ordered Sr0.8Ba0.2Te in I4/mmm / mBEEF / hole conductivity effective mass (directional harmonic mean) 0.447 m₀
WC-type ruthenium monoboride, +2% biaxial strain parallel to (10-10) / hybrid DFT (HSE06) / V/N 10.1 Å3/atom
Pd2Cl5F3 in Cm / DFT (r2SCAN) / V/N 19.3 Å3/atom
FeRuSrB2 in I-4m2 / DFT (PBEsol) / E_form -0.24 eV atom⁻¹